Calculated properties

| Crystal | Symmetry | System | Functional | Result |
|---|---|---|---|---|
| ordered Sr0.5Ca0.5As | No. 187 | - | r2SCAN | V/N 28.8 A^3/atom |
| SnGe8Pb3 | No. 25 | at 1.5 GPa | HLE17 | D(E) averaged from about 0.4 eV below to about 0.4 eV above E_F 0.137 states/eV per atom |